DFT results

tetragonal CrGeO₄ (space group No. 109) was studied in DFT-r2SCAN, where its atomic volume equals 9.4 Å^3/atom.
Within DFT-HSE06, monoclinic Nb₂O₅ (space group No. 5) is found to have a κ_lat (a axis, 300 K, HSE06 BTE) of 3.36 W/m-K, a HSE06 phonon thermal conductivity in the b direction at room temperature from Boltzmann transport theory of 4.30 W/m-K, a c-axis κl at room temperature obtained by solving the BTE at the HSE06 level of 1.79 W/m-K, a κ-weighted median phonon MFP (HSE06, BTE, 300 K) of 8.0 nm, an isotopically pure mean κL at room temperature (HSE06, BTE) of 3.43 W/m-K and a HSE06-BTE ratio of four-phonon to total scattering for heat-conducting modes at room temperature of 23.9 %. In the lab, Nb2O5 (amorphous) shows a thermal conductivity of 1 W/(m K) (film, 298 K, before heating, picosecond thermoreflectance).